With DFT (PBEsol), we obtain for PtTa7 (I4/mmm, tetragonal) (-1% uniaxial strain along [100]) a density of states within about 0.2 eV of the Fermi level of 0.677 states/eV per atom, an energy relative to the unstrained cell of 1.322 meV/atom and a uniaxial stress, positive in tension of -2.353 GPa.
Calculations on beta-Sn (I4_1/amd, tetragonal) (+2% biaxial strain in the (110) plane, other dimensions held) with DFT (PBEsol) yield a density of states within about 0.2 eV of the Fermi level of 0.494 states/eV per atom, a mean Fermi velocity of 12.31 10⁵ m/s, a Drude plasma energy (mean over directions) of 8.842 eV, a resistivity times mean free path, ρλ (mean over directions) of 8.630 10⁻¹⁶ Ω m², an energy relative to the unstrained cell of 8.319 meV/atom and a mean in-plane stress, positive in tension of 2.346 GPa.